Crystal, Space group, Case, Functional, Remark, Result
monoclinic HfZrTiSnO₈, "P2, no. 3", superlattice with a 1 + 1 repeat, SevenNet-l3i5+D3(BJ) (machine-learned potential), -, shear modulus (Hill average) 40.70 GPa; Young's modulus (Hill average) 113.3 GPa; highest zone-centre vibration of the computed cell 813.8 cm⁻¹; Poisson's ratio (Hill average) 0.392; longitudinal speed of sound in a polycrystal 6.298 km/s; transverse speed of sound in a polycrystal 2.658 km/s
tetragonal TiSnO₄, "P4̄2₁m, no. 113", superlattice with a 2 + 2 repeat, rigid-ion Morse (force field), -, shear modulus (Hill average) 125.5 GPa; Young's modulus (Hill average) 316.4 GPa; Poisson's ratio (Hill average) 0.260; longitudinal speed of sound in a polycrystal 8.242 km/s; transverse speed of sound in a polycrystal 4.694 km/s; elastic Debye temperature 694.3 K
α-BeCl2, Ibam, -, PBE+D3(BJ), -, shear modulus (Hill average) 7.04 GPa; Young's modulus (Hill average) 17.52 GPa; Poisson's ratio (Hill average) 0.244
orthorhombic LaYRh₂As₂, "Pmm2, no. 25", superlattice with a 2 + 2 repeat, PET-OMat-S (machine-learned potential), -, shear modulus (Hill average) 21.79 GPa; Young's modulus (Hill average) 61.22 GPa; Poisson's ratio (Hill average) 0.405; longitudinal speed of sound in a polycrystal 4.242 km/s; transverse speed of sound in a polycrystal 1.696 km/s; elastic Debye temperature 206.3 K
hexagonal Cu₂ScGaO₄, "P6̄m2, no. 187", superlattice with a 2 + 2 repeat, PBEsol, -, shear modulus (Hill average) 49.90 GPa; Young's modulus (Hill average) 135.1 GPa; Poisson's ratio (Hill average) 0.353; longitudinal speed of sound in a polycrystal 6.394 km/s; transverse speed of sound in a polycrystal 3.045 km/s; elastic Debye temperature 448.0 K
hexagonal TiTaN₂, "P6̄m2, no. 187", -, PET-MAD-S 1.6 (machine-learned potential), -, shear modulus (Hill average) 200.5 GPa; Young's modulus (Hill average) 482.6 GPa; elastic constant C11 561.9 GPa; elastic constant C12 166.3 GPa; elastic constant C13 97.34 GPa; elastic constant C33 595.0 GPa
tetragonal MnCoNi, "I4mm, no. 107", -, MEAM (force field), -, shear modulus (Hill average) 69.78 GPa; Young's modulus (Hill average) 185.2 GPa; elastic constant C11 293.1 GPa; elastic constant C12 101.7 GPa; elastic constant C13 144.8 GPa; elastic constant C33 238.2 GPa
MnFeC2O6, R32, 2 + 2 superlattice, CHGNet 0.3.0 (machine-learned potential), not the ground state, shear modulus (Hill average) 21.85 GPa; Young's modulus (Hill average) 59.53 GPa; Poisson's ratio (Hill average) 0.362; longitudinal speed of sound in a polycrystal 5.263 km/s; transverse speed of sound in a polycrystal 2.447 km/s; elastic Debye temperature 374.7 K
monoclinic In₂BiSbSe₄, "C2/m, no. 12", -, PET-OMat-S (machine-learned potential), -, shear modulus (Hill average) 17.62 GPa; Young's modulus (Hill average) 46.21 GPa; highest zone-centre vibration of the computed cell 142.4 cm⁻¹
tetragonal Mn₂FePdNi₄, "P4̄m2, no. 115", superlattice with a 1 + 1 repeat, MACE-MPA-0 (machine-learned potential), -, shear modulus (Hill average) 78.28 GPa; Young's modulus (Hill average) 200.1 GPa
monoclinic PdNiGeSi, "Pm, no. 6", -, PET-OMat-S (machine-learned potential), -, shear modulus (Hill average) 51.65 GPa; Young's modulus (Hill average) 137.4 GPa; Poisson's ratio (Hill average) 0.330; longitudinal speed of sound in a polycrystal 5.150 km/s; transverse speed of sound in a polycrystal 2.592 km/s; elastic Debye temperature 356.1 K
zinc-blende SiGe, F-43m, 1 + 1 superlattice, PBE, -, shear modulus (Hill average) 55.30 GPa; Young's modulus (Hill average) 133.1 GPa
monoclinic CoPdPtNi₂, "Pc, no. 7", superlattice with a 2 + 2 repeat, PET-OMat-S (machine-learned potential), -, shear modulus (Hill average) 85.60 GPa; Young's modulus (Hill average) 224.1 GPa; Poisson's ratio (Hill average) 0.309; longitudinal speed of sound in a polycrystal 5.024 km/s; transverse speed of sound in a polycrystal 2.641 km/s; elastic Debye temperature 374.6 K
CdI2-type HfSe₂, -, -, LDA, -, shear modulus (Hill average) 27.95 GPa; Young's modulus (Hill average) 66.60 GPa; elastic constant C11 122.5 GPa; elastic constant C12 23.40 GPa; elastic constant C13 7.44 GPa; elastic constant C33 44.75 GPa
tetragonal HfZrAlAsTe₂, "P4̄m2, no. 115", superlattice with a 2 + 2 repeat, PET-OMat-S (machine-learned potential), -, shear modulus (Hill average) 53.09 GPa; Young's modulus (Hill average) 131.5 GPa; elastic constant C11 146.7 GPa; elastic constant C12 67.62 GPa; elastic constant C13 57.63 GPa; elastic constant C33 108.0 GPa
tetragonal Li₂SrTaNbO₇, "P4/mmm, no. 123", superlattice with a 2 + 2 repeat, SevenNet-l3i5 (machine-learned potential), -, shear modulus (Hill average) 67.31 GPa; Young's modulus (Hill average) 167.4 GPa
BaSrMoWO6, P4mm, 1 + 1 superlattice, PET-OMat-S (machine-learned potential), -, shear modulus (Hill average) 62.01 GPa; Young's modulus (Hill average) 163.9 GPa; highest zone-centre vibration of the computed cell 644.1 cm⁻¹
monoclinic PdIrCo₄Pt₂, "P2/c, no. 13", superlattice with a 2 + 2 repeat, SevenNet-0 (machine-learned potential), -, shear modulus (Hill average) 67.02 GPa; Young's modulus (Hill average) 181.3 GPa
tetragonal Fe₂PtNi, "P4/mmm, no. 123", -, EAM (force field), -, shear modulus (Hill average) 41.85 GPa; Young's modulus (Hill average) 116.2 GPa; elastic constant C11 184.0 GPa; elastic constant C12 168.5 GPa; elastic constant C13 161.1 GPa; elastic constant C33 212.9 GPa
hexagonal WMoN₂, "P6₃/mmc, no. 194", -, MACE-MPA-0 (machine-learned potential), -, shear modulus (Hill average) 214.9 GPa; Young's modulus (Hill average) 555.0 GPa; elastic constant C11 721.7 GPa; elastic constant C12 336.8 GPa; elastic constant C13 246.4 GPa; elastic constant C33 895.6 GPa
orthorhombic TiVGe₂, "Immm, no. 71", -, PET-OMat-S (machine-learned potential), -, shear modulus (Hill average) 40.24 GPa; Young's modulus (Hill average) 109.3 GPa; highest zone-centre vibration of the computed cell 307.1 cm⁻¹; Poisson's ratio (Hill average) 0.358; longitudinal speed of sound in a polycrystal 5.255 km/s; transverse speed of sound in a polycrystal 2.471 km/s
monoclinic Cu₄CoNiSn₂, "C2/m, no. 12", superlattice with a 2 + 2 repeat, SevenNet-0 (machine-learned potential), -, shear modulus (Hill average) 29.58 GPa; Young's modulus (Hill average) 82.54 GPa
CsSnBrCl2, P4/mmm, -, PBEsol, -, shear modulus (Hill average) 10.17 GPa; Young's modulus (Hill average) 26.89 GPa; elastic constant C11 58.42 GPa; elastic constant C12 10.41 GPa; elastic constant C13 8.20 GPa; elastic constant C33 55.85 GPa
orthorhombic NbVO₄, "Pmn2₁, no. 31", superlattice with a 2 + 2 repeat, MACE-MPA-0 (machine-learned potential), -, shear modulus (Hill average) 60.28 GPa; Young's modulus (Hill average) 158.7 GPa; Poisson's ratio (Hill average) 0.317; longitudinal speed of sound in a polycrystal 6.761 km/s; transverse speed of sound in a polycrystal 3.503 km/s; elastic Debye temperature 514.1 K
rhombohedral Hf₃Zr₃C₂N₂, "R3, no. 146", superlattice with a 2 + 2 repeat, MACE-MPA-0 (machine-learned potential), -, shear modulus (Hill average) 97.31 GPa; Young's modulus (Hill average) 251.4 GPa
monoclinic Co₄AgAuZn₂, "P2₁/m, no. 11", superlattice with a 2 + 2 repeat, PET-OMat-S (machine-learned potential), -, shear modulus (Hill average) 43.15 GPa; Young's modulus (Hill average) 117.1 GPa
tetragonal CuNiMnIn, "P4/nmm, no. 129", superlattice with a 1 + 1 repeat, PET-OMat-S (machine-learned potential), -, shear modulus (Hill average) 31.64 GPa; Young's modulus (Hill average) 87.14 GPa; Poisson's ratio (Hill average) 0.377; longitudinal speed of sound in a polycrystal 4.348 km/s; transverse speed of sound in a polycrystal 1.930 km/s; elastic Debye temperature 267.3 K
tetragonal Na₂Ag₂TeSe, "P4mm, no. 99", superlattice with a 1 + 1 repeat, SevenNet-0 (machine-learned potential), -, shear modulus (Hill average) 9.89 GPa; Young's modulus (Hill average) 26.60 GPa; highest zone-centre vibration of the computed cell 144.5 cm⁻¹
orthorhombic MnCoPt₂Pd₂Ni₂, "Pmmm, no. 47", superlattice with a 1 + 1 repeat, PET-OMat-S (machine-learned potential), -, shear modulus (Hill average) 79.36 GPa; Young's modulus (Hill average) 205.3 GPa; Poisson's ratio (Hill average) 0.293; longitudinal speed of sound in a polycrystal 4.622 km/s; transverse speed of sound in a polycrystal 2.500 km/s; elastic Debye temperature 347.7 K
tetragonal HfTiPdZn, "P4/mmm, no. 123", superlattice with a 2 + 2 repeat, MACE-MPA-0 (machine-learned potential), -, shear modulus (Hill average) 33.50 GPa; Young's modulus (Hill average) 91.33 GPa; elastic constant C11 129.7 GPa; elastic constant C12 111.5 GPa; elastic constant C13 97.65 GPa; elastic constant C33 130.8 GPa
Fe4Sb2TeSe, P-6m2, 1 + 1 superlattice, MACE-MPA-0 (machine-learned potential), -, shear modulus (Hill average) 40.44 GPa; Young's modulus (Hill average) 102.3 GPa; elastic constant C11 113.4 GPa; elastic constant C12 40.80 GPa; elastic constant C13 53.76 GPa; elastic constant C33 137.5 GPa
tetragonal InGaPAs, "P4̄m2, no. 115", superlattice with a 2 + 2 repeat, PET-OMAD-S (machine-learned potential), -, shear modulus (Hill average) 32.63 GPa; Young's modulus (Hill average) 83.68 GPa; elastic constant C11 116.0 GPa; elastic constant C12 27.26 GPa; elastic constant C13 49.01 GPa; elastic constant C33 94.42 GPa